{"compound": "one H2 molecule on free-standing monolayer h-BN with a four-atom hole (one N and its three neighbours) whose 6 rim atoms each carry one H", "method": "transition-state theory on rev-vdW-DF2 on r2SCAN+rVV10 geometries", "remark": "not checked against measurements; rough, by a factor of ten or more; no tunnelling", "log10(rate/s⁻¹) for single-pore barrier crossing from the gas (p = 1 bar, T = 25 °C)": -1.3, "log10(rate/s⁻¹) for single-pore barrier crossing from the gas (p = 1 bar, T = 400 °C)": 3.7}